First-principles data

Within r2SCAN+rVV10, C6H6MnN4S2 [P21/c] is found to have an electrons per atom (filled shells, H 1s) of 0.6, a band centre from the valence band top (filled shells, H 1s) of -6.51 eV, an electrons per atom (filled shells, S 3p) of 4.3 and a band centre from the valence band top (filled shells, S 3p) of -2.62 eV.

Within r²SCAN, cesium lutetium chromium oxide (CsLuCr2O8) [P-3m1] is found to have an electrons per atom (filled shells, Cr 3d) of 3.9, a band centre from the valence band top (filled shells, Cr 3d) of -3.53 eV, an electrons per atom (filled shells, O 2p) of 4.7 and a band centre from the valence band top (filled shells, O 2p) of -1.93 eV.

Within r²SCAN, the Zn-Ga-Al compound ZnGaAl6 [P4/mmm] is found to have an electrons per atom (filled shells, Zn 3d) of 9.9, a band centre from the Fermi level (filled shells, Zn 3d) of -7.98 eV, an electrons per atom (filled shells, Ga 4s) of 1.1, a band centre from the Fermi level (filled shells, Ga 4s) of -5.90 eV, an electrons per atom (filled shells, Ga 4p) of 2.2 and a band centre from the Fermi level (filled shells, Ga 4p) of -4.38 eV.

Within r²SCAN, KCrUO6(NO3) [P21/c] is found to have an electrons per atom (filled shells, U 5f) of 2.6, a band centre from the valence band top (filled shells, U 5f) of -1.53 eV, an electrons per atom (filled shells, N 2p) of 1.8, a band centre from the valence band top (filled shells, N 2p) of -7.44 eV, an electrons per atom (filled shells, O 2p) of 4.5 and a band centre from the valence band top (filled shells, O 2p) of -2.18 eV.

the Ti-Cu-Ga compound Ti3CuGa2 [Cmmm] was studied in r²SCAN, where its electrons per atom (filled shells, Ga 4p) equals 2.6 and its band centre from the Fermi level (filled shells, Ga 4p) equals -3.01 eV.

Sc3AsSe2 [Immm] was studied in r²SCAN, where its electrons per atom (filled shells, Sc 3d) equals 1.9, its band centre from the Fermi level (filled shells, Sc 3d) equals -3.31 eV, its electrons per atom (filled shells, As 4s) equals 1.6, its band centre from the Fermi level (filled shells, As 4s) equals -11.85 eV, its electrons per atom (filled shells, As 4p) equals 4.1 and its band centre from the Fermi level (filled shells, As 4p) equals -3.63 eV.

the Mo-Pt-Cu compound MoPt4Cu [C2/m] was studied in r²SCAN, where its electrons per atom (filled shells, Mo 4d) equals 5.1, its band centre from the Fermi level (filled shells, Mo 4d) equals -3.18 eV, its electrons per atom (filled shells, Pt 5d) equals 8.9, its band centre from the Fermi level (filled shells, Pt 5d) equals -3.57 eV, its electrons per atom (filled shells, Cu 3d) equals 9.7 and its band centre from the Fermi level (filled shells, Cu 3d) equals -2.43 eV.

Within r²SCAN, Y5Ge3O [P63/mcm] is found to have an electrons per atom (filled shells, O 2p) of 4.9 and a band centre from the Fermi level (filled shells, O 2p) of -5.53 eV.